Simulation summary

compound; space group; system; theory; result
β-Al2Te3; -; Na(Al) defect; the study of a defect in DD-RSH-CAM (with r²SCAN+rVV10's lattice and size correction); "DD-RSH-CAM acceptor transition level of the defect relative to the valence band maximum 0.89 eV; DD-RSH-CAM depth of the defect's deepest level from the nearer band edge 0.89 eV"
trigonal InGeSe3; P-31m; H(i) defect; the study of a defect in DD-RSH-CAM (with r²SCAN+rVV10's lattice and size correction); "DD-RSH-CAM acceptor transition level of the defect relative to the valence band maximum 1.48 eV; DD-RSH-CAM depth of the defect's deepest level from the nearer band edge 0.17 eV; depth of the hydrogen interstitial donor level below the conduction band edge, from DD-RSH-CAM 0.17 eV; DD-RSH-CAM formation energy of H_i⁺ at the VBM referenced to H2 gas 0.23 eV"
red ZnP2; -; H(i) defect; the study of a defect in DD-RSH-CAM (with r²SCAN's lattice and size correction); "DD-RSH-CAM acceptor transition level of the defect relative to the valence band maximum 1.60 eV; DD-RSH-CAM depth of the defect's deepest level from the nearer band edge 0.57 eV; depth of the hydrogen interstitial donor level below the conduction band edge, from DD-RSH-CAM 0.57 eV; DD-RSH-CAM formation energy of H_i⁺ at the VBM referenced to H2 gas 0.52 eV"
Ag2GeTe2Se; Cmc21; Li on Ge's site; the study of a defect in DD-RSH-CAM (in r²SCAN+rVV10's lattice); "DD-RSH-CAM acceptor transition level of the defect relative to the valence band maximum 0.37 eV; DD-RSH-CAM depth of the defect's deepest level from the nearer band edge 0.37 eV"
tetragonal Sr2PtTiO6; I4/m; F(i) defect; the study of a defect in DD-RSH-CAM (with r²SCAN's lattice and size correction); "DD-RSH-CAM acceptor transition level of the defect relative to the valence band maximum 1.04 eV; DD-RSH-CAM depth of the defect's deepest level from the nearer band edge 1.04 eV"
2H-SiC; P63mc; interstitial H; the study of a defect in DD-RSH-CAM (with r²SCAN's lattice and size correction); "DD-RSH-CAM acceptor transition level of the defect relative to the valence band maximum 1.88 eV; DD-RSH-CAM depth of the defect's deepest level from the nearer band edge 1.56 eV; depth of the hydrogen interstitial donor level below the conduction band edge, from DD-RSH-CAM 1.56 eV; DD-RSH-CAM formation energy of H_i⁺ at the VBM referenced to H2 gas 1.31 eV"
InIBr; C2; interstitial H; the study of a defect in DD-RSH-CAM (in r²SCAN+rVV10's lattice); "DD-RSH-CAM acceptor transition level of the defect relative to the valence band maximum 1.34 eV; DD-RSH-CAM depth of the defect's deepest level from the nearer band edge 1.34 eV; depth of the hydrogen interstitial donor level below the conduction band edge, from DD-RSH-CAM 2.33 eV; DD-RSH-CAM formation energy of H_i⁺ at the VBM referenced to H2 gas 0.67 eV"
tetragonal BaCu2O2; I41/amd; H(i) defect; the study of a defect in DD-RSH-CAM (with r²SCAN+rVV10's lattice and size correction); "DD-RSH-CAM acceptor transition level of the defect relative to the valence band maximum 2.88 eV; DD-RSH-CAM depth of the defect's deepest level from the nearer band edge 1.41 eV; depth of the hydrogen interstitial donor level below the conduction band edge, from DD-RSH-CAM 1.41 eV; DD-RSH-CAM formation energy of H_i⁺ at the VBM referenced to H2 gas -0.44 eV"